Computed values

rhombohedral InZnIrBa in R3m, #160, copper dopant on a zinc site, 1-in-8 replacement; r2SCAN; lattice constant a 4.444 Å; lattice constant c 18.27 Å; mean distance from the doped site to its 6 nearest neighbours 2.665 Å; change in volume per atom -0.459 %
hexagonal Zn₃Rh₂La in P6/mmm, #191, neutral rhodium on the zinc site, supercell size: 36 atoms; PBEsol; density of states within about 0.4 eV of the Fermi level 0.591 states/eV per atom